r2SCAN+U run on Ac₃FeO₆ [Cmc2₁, #36] finished: μ_0M_s = 0.33 T
DFT-r2SCAN run on RuO₃ [P6₃22, #182] finished: E_form = -0.83 eV atom⁻¹
DFT-r2SCAN run on ScCo₄Si₂ [P4₂/mnm, #136] finished: per-atom electron population of the occupied Sc(3d) states = 2.0, Sc 3d-band center vs. EF (occupied states) = -2.33 eV, per-atom electron population of the occupied Co(3d) states = 7.8, Co 3d-band center vs. EF (occupied states) = -2.59 eV, per-atom electron population of the occupied Si(3p) states = 3.2, Si 3p-band center vs. EF (occupied states) = -3.96 eV
DFT-r2SCAN run on Ta4VGe3 [I4/mcm] finished: E_form = -0.42 eV atom⁻¹